First-principles data

* thortveitite-type Ca$_2$As$_2$O$_7$, conduction-band electrons: r2SCAN + SOC Seebeck coefficient at 300 K (doping 1e+18 per cm³) -411 μV/K, Seebeck coefficient at 300 K (doping 1e+19 per cm³) -220 μV/K, Seebeck coefficient at 300 K (doping 1e+20 per cm³) -73 μV/K
* RbGaH$_2$AsO$_4$F$_3$ (space group C2/c), conduction-band electrons: r2SCAN + SOC Seebeck coefficient at 300 K (doping 1e+18 per cm³) -416 μV/K, Seebeck coefficient at 300 K (doping 1e+19 per cm³) -225 μV/K, Seebeck coefficient at 300 K (doping 1e+20 per cm³) -75 μV/K
* cubic CsCdCl$_3$, hole transport: r2SCAN + SOC Seebeck coefficient at 300 K (doping 1e+18 per cm³) 656 μV/K, Seebeck coefficient at 300 K (doping 1e+19 per cm³) 458 μV/K, Seebeck coefficient at 300 K (doping 1e+20 per cm³) 260 μV/K, Seebeck coefficient at 300 K (doping 1e+21 per cm³) 73 μV/K
* Sr$_2$RuH$_6$ (space group Fm-3m), hole transport: HSE06 + SOC (remark: The holes are so heavy that they may hop rather than move in bands, which the calculation assumes) Seebeck coefficient at 300 K (doping 1e+18 per cm³) 798 μV/K, Seebeck coefficient at 300 K (doping 1e+19 per cm³) 600 μV/K, Seebeck coefficient at 300 K (doping 1e+20 per cm³) 402 μV/K, Seebeck coefficient at 300 K (doping 1e+21 per cm³) 206 μV/K
* BaAu$_2$S$_2$ (space group I4$_1$/amd), hole transport: r2SCAN + SOC Seebeck coefficient at 300 K (doping 1e+18 per cm³) 592 μV/K, Seebeck coefficient at 300 K (doping 1e+19 per cm³) 395 μV/K, Seebeck coefficient at 300 K (doping 1e+20 per cm³) 208 μV/K, Seebeck coefficient at 300 K (doping 1e+21 per cm³) 53 μV/K
* perovskite CaSnO$_3$, hole transport: r2SCAN + SOC Seebeck coefficient at 300 K (doping 1e+18 per cm³) 723 μV/K, Seebeck coefficient at 300 K (doping 1e+19 per cm³) 525 μV/K, Seebeck coefficient at 300 K (doping 1e+20 per cm³) 329 μV/K, Seebeck coefficient at 300 K (doping 1e+21 per cm³) 147 μV/K
* MgSn(BO3)2 (space group R-3), electrons: r2SCAN + SOC Seebeck coefficient at 300 K (doping 1e+18 per cm³) -456 μV/K, Seebeck coefficient at 300 K (doping 1e+19 per cm³) -262 μV/K, Seebeck coefficient at 300 K (doping 1e+20 per cm³) -99 μV/K, Seebeck coefficient at 300 K (doping 1e+21 per cm³) -29 μV/K
* BaBiO$_2$I (space group Cmcm), hole transport: r2SCAN + SOC Seebeck coefficient at 300 K (doping 1e+18 per cm³) 659 μV/K, Seebeck coefficient at 300 K (doping 1e+19 per cm³) 461 μV/K, Seebeck coefficient at 300 K (doping 1e+20 per cm³) 263 μV/K, Seebeck coefficient at 300 K (doping 1e+21 per cm³) 72 μV/K